Simulation summary

r2SCAN predicts that diffusion of the Si vacancy along the coincidence interface of B20 CoSi(001) with Ti-terminated TiN(111) (matched at 6:15 surface cells, rotated by 0°, TiN strained by 1.5% and -2.4%) (remark: this method missed its lab check; an idealized interface; the host has moments that may be an artifact; not relaxed in its magnetic state; the interface was relaxed in a higher electronic state) has an energy of the defect at the boundary minus that of the same defect in bulk CoSi of -0.91 eV.
r2SCAN gives diffusion of the Co vacancy along the coincidence interface of B20 CoSi(001) with bcc Ta(110) (6:15 coincidence cell, rotation angle 1°, Ta strained by 2.7% and -3.2%) (remark: this method missed its lab check; an idealized interface; the host has moments that may be an artifact; not relaxed in its magnetic state; the interface was relaxed in a higher electronic state) an energy of the defect at the boundary minus that of the same defect in bulk CoSi of -0.81 eV.
r2SCAN predicts that diffusion of the Co self-interstitial along the coincidence interface of B20 CoSi(001) with Ru(0001) (5:15 coincidence cell, rotation angle 11.6°, Ru strained by 2.5% and -1.4%) (remark: this method missed its lab check; an idealized interface; the defect's lowest form includes an antisite, and might come apart; the host has moments that may be an artifact; not relaxed in its magnetic state; the interface was relaxed in a higher electronic state) has an energy of the defect at the boundary minus that of the same defect in bulk CoSi of -2.86 eV.
r²SCAN+rVV10 predicts that diffusion of the Co vacancy along the coincidence interface of B20 CoSi(001) with two sheets of graphene (4:15 coincidence cell, 15° rotation, graphene strained 0.8% and -3%) (remark: the same calculation in r2SCAN missed its lab check; an idealized interface; the host has moments that may be an artifact; not relaxed in its magnetic state; the interface was relaxed in a higher electronic state) has an energy of the defect at the boundary minus that of the same defect in bulk CoSi of -0.37 eV.